## 2H-WSe2, Na-on-W substitution
r2SCAN+rVV10 results
distance between Na and its nearest neighbor Se in the 0 charge state: 2.65 Å
Na displacement from the ideal lattice site, charge state 0: 0.05 Å